Calculations on gallium replacing aluminum complexed with magnesium replacing aluminum in α-Al₂O₃ (R3̄c, rhombohedral) (charge +1, spin 1, about C1 symmetry, nucleus: O with 3 Al at 1.86 to 2.04 Å, 6.17 Å from the atom with the most spin) with PBEsol on HSE06 geometries yield an isotropic part of the ¹⁷O hyperfine tensor of -10.8 MHz, a uniaxial hyperfine constant b of the oxygen-17 nucleus (A∥ = a + 2b) of -34.7 MHz, an oxygen-17 quadrupole coupling constant (QCC) of -6.88 MHz and a spin-up minus spin-down electron count in the atom's Voronoi cell of 0.445 electrons.